Mg<sub>2</sub>CdS<sub>3</sub> [Fdd2, no. 43], Cd-site vacancy (V<sub>Cd</sub>), growth conditions most conducive to defect formation / r2SCAN with HSE06 band edges (remark: further charges may be stable) / formation energy with the Fermi level at midgap 2.18 eV
RbYS2 [R-3m], Cl on S's site, in the growth that favours it most / r2SCAN+rVV10 with HSE06 band edges / formation energy with the Fermi level at midgap -0.40 eV
monoclinic BaSn2O3 [C2/c, #15], Nd-on-Sn substitution, defect formation energy minimized over growth conditions / r2SCAN with HSE06 band edges (remark: further charges may be stable) / formation energy with the Fermi level at midgap 1.40 eV
Sc<sub>4</sub>In<sub>2</sub>O<sub>9</sub> [P-3c1, no. 165], In-site vacancy (V<sub>In</sub>), growth conditions most conducive to defect formation / r2SCAN with HSE06 band edges / formation energy with the Fermi level at midgap 2.04 eV
Ba<sub>3</sub>Sb<sub>2</sub>S<sub>7</sub> [C2/c, no. 15], Sb-site vacancy (V<sub>Sb</sub>), 8f (0.23, 0.03, 0.99), growth conditions giving the lowest defect formation energy / r2SCAN+rVV10 with HSE06 band edges (remark: further charges may be stable) / formation energy with the Fermi level at midgap 1.37 eV
RbBiCr<sub>4</sub>O<sub>14</sub> [P2<sub>1</sub>/c, no. 14], Bi-site vacancy (V<sub>Bi</sub>), in equilibrium with the host's decomposition products / r2SCAN with HSE06 band edges / formation energy with the Fermi level at midgap 3.43 eV
Cd<sub>4</sub>Te<sub>2</sub>SeS [I-42m, no. 121], F incorporated on the Se sublattice (F<sub>Se</sub>), growth conditions most conducive to defect formation / r2SCAN+rVV10 with HSE06 band edges / formation energy with the Fermi level at midgap 0.87 eV
Y<sub>2</sub>MoO<sub>3</sub>(SeO<sub>3</sub>)<sub>3</sub> [P-1, no. 2], O-site vacancy (V<sub>O</sub>), 2i site at (0.04, 0.19, 0.39), under the growth conditions most favorable for the defect / r2SCAN with HSE06 band edges (remark: further charges may be stable) / formation energy with the Fermi level at midgap 1.86 eV
RuTe2 [Pa-3], Se on Te's site, in the growth that favours it most / r2SCAN with HSE06 band edges / formation energy with the Fermi level at midgap 0.23 eV
MgBeO2 [Pna21], interstitial H, in the growth that favours it most / r2SCAN with HSE06 band edges / formation energy with the Fermi level at midgap 1.79 eV
MgNH [P6/m, no. 175], Al incorporated on the Mg sublattice (Al<sub>Mg</sub>), 6k site at (0.13, 0.72, 0.5), chemical potentials set by the host's decomposition phases / r2SCAN with HSE06 band edges / formation energy with the Fermi level at midgap -0.02 eV
Mg4TeSe3 [R3m], Li on Mg's site, site 3a at 0 0 0.75, in the growth that favours it most / r2SCAN+rVV10 with HSE06 band edges (remark: further charges may be stable) / formation energy with the Fermi level at midgap 0.24 eV
Sc<sub>2</sub>(CN<sub>2</sub>)<sub>3</sub> [R-3c, no. 167], O incorporated on the N sublattice (O<sub>N</sub>), in equilibrium with the host's decomposition products / r2SCAN with HSE06 band edges / formation energy with the Fermi level at midgap 1.93 eV
ZnGa<sub>3</sub>ON<sub>3</sub> [P1, no. 1], N-on-O antisite (N<sub>O</sub>), Wyckoff position 1a at (0.16, 0.83, 0.45), chemical potentials set by the host's decomposition phases / r2SCAN with HSE06 band edges (remark: further charges may be stable) / formation energy with the Fermi level at midgap 1.20 eV
CaTiSiO<sub>5</sub> [C2/c, no. 15], Si-site vacancy (V<sub>Si</sub>), growth conditions most conducive to defect formation / r2SCAN with HSE06 band edges (remark: further charges may be stable) / formation energy with the Fermi level at midgap 4.40 eV
Cu2InGaS4 [I-4], Si on Ga's site, in the growth that favours it most / r2SCAN with HSE06 band edges / formation energy with the Fermi level at midgap 0.33 eV